compound  space group  system  method  principal ¹⁴N hyperfine value (smallest in size) [MHz]  principal ¹⁴N hyperfine value (middle in size) [MHz]  principal ¹⁴N hyperfine value (largest in size) [MHz]  core-polarization part of the isotropic ¹⁴N hyperfine coupling [MHz]
β-Si3N4  P63/m  B on Si's site, charge 0, spin 1/2, about Cs symmetry, nucleus: N with 3 Si at 1.74 to 1.75 Å, 2.81 Å from the atom with the most spin, mean of 2 alike  DFT-HSE06  0.91  0.91  15.5  -4.71